Computed values

compound & symmetry & system & functional & specific surface energy [J/m^2] \\
\hline
ordered In₀.₆Ga₀.₂Al₀.₂P(112̄0) surface & R3m & film thickness 8.1 Å & PBEsol & 0.71 \\